formula & system & method & result \\
\hline
intermediate in the aqueous cleavage of the Zn-O bond of Zn(OH)(H2O)2-OIn(OH)2(H2O) (a cluster model of an oxide of In, Ga, Zn or Sn, such as IGZO or ITO) by H2O2 (keeping its O-O bond) & 3 further explicit waters, etchant at 1 mol/L, a path on which the metal first binds the new group; at this point: with the bond whole and a new group other than water on the metal & ωB97M-V/SMD//B3LYP-D4 & Zn-O Wiberg bond order (bond to the leaving group) 0.12; intrinsic atomic orbital charge on the central Zn 1.56 e; intrinsic atomic orbital charge on the leaving O -1.02 e \\
first transition state in the aqueous cleavage of the Zn-O bond of Zn(OH)(H2O)2-OZn(OH)(H2O)2 (a cluster model of an oxide of In, Ga, Zn or Sn, such as IGZO or ITO) by NH3 & 3 further explicit waters, etchant at 1 mol/L, a path on which the metal first binds the new group; at this point: Zn-N forms & ωB97M-V/SMD//B3LYP-D4 & Zn-O Wiberg bond order (bond to the leaving group) 0.18; intrinsic atomic orbital charge on the central Zn 1.54 e; intrinsic atomic orbital charge on the leaving O -1.10 e; Zn-N Wiberg bond order (forming bond) 0.05 \\